Task: estimate the r2SCAN result for the I_2 stacking fault on the (0001) plane of a chemically disordered hcp Ru0.5Re0.5 alloy (segregation-free) (remark: rough).
Answer: excess volume of the fault per unit area 0.06 Å

Q: What does r2SCAN give for the APB on (110) in zinc selenide (ZnSe) in F-43m (after lateral rigid-body translation from the ideal structure, 2% in-plane biaxial tensile strain)?
A: The normal displacement across the fault (positive for expansion) is 0.164 Å.

Q: What does r2SCAN give for the intrinsic stacking fault on (111) in a random fcc Cu0.917Ge0.083 alloy (without segregation) (remark: rough)?
A: The excess volume of the fault per unit area is 0.01 Å.

Task: estimate the r2SCAN result for the GSF configuration at 50% of the 1/6[11-2] slip vector on (111) in a chemically disordered fcc Cu0.833Zn0.167 alloy (segregation-free) (remark: rough).
Answer: excess volume of the fault per unit area 0.06 Å

Task: estimate the r2SCAN result for a slip of u = 0.5b, with b = 1/6[11-2], on the (111) plane of gold (Au) in Fm-3m (short-period supercell) (remark: rough).
Answer: normal displacement across the fault (positive for expansion) 0.09 Å

Task: estimate the r2SCAN result for the intrinsic stacking fault (ISF) on (111) in palladium (Pd) in Fm-3m (remark: rough).
Answer: normal displacement across the fault (positive for expansion) 0.04 Å

Q: What does r2SCAN give for the intrinsic stacking fault on (111) in Rh in Fm-3m (under 2% tensile biaxial strain in the plane) (remark: rough)?
A: The normal displacement across the fault (positive for expansion) is -0.02 Å.

Q: What does r2SCAN give for the intrinsic stacking fault on (111) in BAs in F-43m (with 10×10²⁰ free holes per cm³)?
A: The normal displacement across the fault (positive for expansion) is 0.045 Å.

Q: What does r2SCAN give for the intrinsic stacking fault (ISF) on (111) in ruthenium (Ru) in Fm-3m (2% biaxial compressive strain in the plane) (remark: rough)?
A: The normal displacement across the fault (positive for expansion) is -0.09 Å.

Task: estimate the r2SCAN result for the intrinsic stacking fault (ISF) on (111) in indium arsenide (InAs) in F-43m (stretched by 3% perpendicular to the plane, with the work term for that constant stress included).
Answer: normal displacement across the fault (positive for expansion) 0.007 Å and −eΔφ across the fault, going toward the cation face (φ = electrostatic potential) 0.018 eV

Q: What does r2SCAN give for the CTB on (111) in gallium phosphide (GaP) in F-43m (rotation-type twin, compressed by 3% perpendicular to the fault plane, constant-stress enthalpy including the work term)?
A: The normal displacement across the fault (positive for expansion) is 0.023 Å and the −eΔφ across the fault, going toward the cation face (φ = electrostatic potential) is -0.006 eV.

Task: estimate the r2SCAN result for the (0001) intrinsic stacking fault with ...ABABCBCB... stacking in aluminum nitride (AlN) in P63mc (ε_xx = ε_yy = +2%, with x and y in the plane).
Answer: normal displacement across the fault (positive for expansion) 0.055 Å and −eΔφ across the fault, going toward the cation face (φ = electrostatic potential) -0.367 eV

Task: estimate the r2SCAN result for the APB on (110) in silicon carbide (SiC) in F-43m (after in-plane rigid-body translation from the ideal structure, free electron concentration 10×10²⁰ cm⁻³).
Answer: normal displacement across the fault (positive for expansion) 0.093 Å

Task: estimate the r2SCAN result for the coherent twin boundary on (111) in Ni3Si in Pm-3m (remark: rough).
Answer: normal displacement across the fault (positive for expansion) 0.00 Å

Task: estimate the r2SCAN result for the antiphase boundary on (110) in GaN in F-43m (after sliding sideways from the ideal structure).
Answer: normal displacement across the fault (positive for expansion) 0.08 Å

Task: estimate the r2SCAN result for the APB on (110) in boron phosphide (BP) in F-43m.
Answer: normal displacement across the fault (positive for expansion) 0.003 Å

Task: estimate the r2SCAN result for the (0001) intrinsic stacking fault with ...ABABCBCB... stacking in indium nitride (InN) in P63mc (3% out-of-plane compression, with work against the resulting constant stress counted in the energy).
Answer: normal displacement across the fault (positive for expansion) 0.029 Å and −eΔφ across the fault, going toward the cation face (φ = electrostatic potential) -0.139 eV

Q: What does r2SCAN give for the CTB on (112) in tantalum (Ta) in Im-3m (after lateral sliding from ideal registry, at +3% strain along the plane normal, accounting for work done against the constant tensile load) (remark: rough)?
A: The normal displacement across the fault (positive for expansion) is 0.05 Å.

Q: What does r2SCAN give for the (001)-plane stacking fault in titanium digermanide (TiGe2) in Fddd (displacement vector 1/4[110], lattice parameters b < a < c) (remark: rough)?
A: The normal displacement across the fault (positive for expansion) is 0.11 Å.

Task: estimate the r2SCAN result for the intrinsic stacking fault (ISF) on (111) in silicon (Si) in Fd-3m (p = 2×10²⁰ cm⁻³).
Answer: normal displacement across the fault (positive for expansion) 0.056 Å

Q: What does r2SCAN give for the midpoint of the slip by 1/6[11-2] on (111) in a random fcc Cu0.5Au0.5 alloy (without segregation) (remark: rough)?
A: The excess volume of the fault per unit area is 0.06 Å.

Q: What does r2SCAN give for the midpoint of the slip by 1/6[11-2] on (111) in a random fcc Cu0.75Ni0.25 alloy (without segregation) (remark: this method probably overstates the magnetism; rough)?
A: The excess volume of the fault per unit area is 0.05 Å.

Q: What does r2SCAN give for the midpoint of 1/3[1-100] slip on (0001) in random hcp Ru0.917Ta0.083 (segregation-free) (remark: rough)?
A: The excess volume of the fault per unit area is 0.10 Å.

Q: What does r2SCAN give for the intrinsic SF on (111) in a disordered face-centred cubic Al0.917Cu0.083 alloy (segregation-free) (remark: rough)?
A: The excess volume of the fault per unit area is 0.04 Å.

Q: What does r2SCAN give for the coherent twin boundary on (111) in Ge in Fd-3m (under 2% tensile biaxial strain in the plane)?
A: The normal displacement across the fault (positive for expansion) is 0.017 Å.

Q: What does r2SCAN give for the stacking fault on (110) in WSi2 in I4/mmm (with a shift of 1/4[1-11], under 2% tensile biaxial strain in the plane) (remark: rough)?
A: The normal displacement across the fault (positive for expansion) is -0.10 Å.

Q: What does r2SCAN give for the APB on (112) in aluminum phosphide (AlP) in F-43m (rigidly shifted along the boundary plane from the ideal structure, averaged over two inequivalent boundaries)?
A: The normal displacement across the fault (positive for expansion) is 0.082 Å.

Task: estimate the r2SCAN result for the intrinsic stacking fault (ISF) on (111) in aluminum arsenide (AlAs) in F-43m (2% biaxial compressive strain in the plane).
Answer: normal displacement across the fault (positive for expansion) 0.016 Å and −eΔφ across the fault, going toward the cation face (φ = electrostatic potential) 0.034 eV

Q: What does r2SCAN give for the intrinsic SF on (111) in a disordered face-centred cubic Cu0.5Pd0.5 alloy (segregation-free) (remark: rough)?
A: The excess volume of the fault per unit area is 0.03 Å.

Q: What does r2SCAN give for the intrinsic stacking fault on (111) in a random zinc-blende Ga0.5In0.5As alloy (without segregation)?
A: The excess volume of the fault per unit area is 0.026 Å.

Task: estimate the r2SCAN result for the deformation-type intrinsic stacking fault (I2) on (0001) in zinc oxide (ZnO) in P63mc (ε_xx = ε_yy = +2%, with x and y in the plane).
Answer: normal displacement across the fault (positive for expansion) 0.052 Å and −eΔφ across the fault, going toward the cation face (φ = electrostatic potential) -0.276 eV

Q: What does r2SCAN give for the intrinsic stacking fault (ISF) on (111) in indium phosphide (InP) in F-43m (p = 10×10²⁰ cm⁻³)?
A: The normal displacement across the fault (positive for expansion) is 0.023 Å.